a free-standing (011) film of 8 cation layers cut from monoclinic (P21/c) ZrO2, at -1.5% biaxial strain, bare by r2SCAN+rVV10 (remark: not checked against measurements) → average bond length of 2-fold coordinated surface O 2.00 Å, Bader partial charge averaged over surface oxygen atoms bridging 2 cations -1.25 e, average bond length of 3-fold coordinated surface O 2.13 Å, Bader partial charge averaged over surface oxygen atoms bridging 3 cations -1.33 e
unsupported 4-cation-layer (001) slab cleaved from ferroelectric o-HfO2 (Pca21), 1×2 slab, polar c axis, 1 extra O²⁻ on the as-cut positive face and as many missing from the as-cut negative face per 52 Å² cell by r2SCAN+rVV10 (remark: not checked against measurements; the film left that phase as it relaxed, and what it became depends on the search) → mean d(M–O_2c) at the P⁺ surface 1.97 Å, average Bader charge of 2-fold coordinated O on the positive polar surface -1.23 e, mean d(M–O_3c) at the P⁺ surface 2.11 Å, average Bader charge of 3-fold coordinated O on the positive polar surface -1.31 e, mean d(M–O_4c) at the P⁺ surface 2.20 Å, average Bader charge of 4-fold coordinated O on the positive polar surface -1.36 e